{"formula": "NbBSe", "sg": "R-3m", "xc": "v2-sregTM", "electronic DOS in a window of about ±0.2 eV centered on the Fermi energy [states/eV per atom]": 0.226}
{"formula": "SrCuGe", "sg": "P63/mmc", "case": "+1.6% biaxial strain in the (11-20) plane, other dimensions held", "xc": "r²SCAN+D3(BJ)-ATM", "electronic DOS in a window of about ±0.2 eV centered on the Fermi energy [states/eV per atom]": 0.713, "elastic strain energy [meV atom⁻¹]": 4.753, "mean in-plane normal stress in the tension-positive convention [GPa]": 1.994}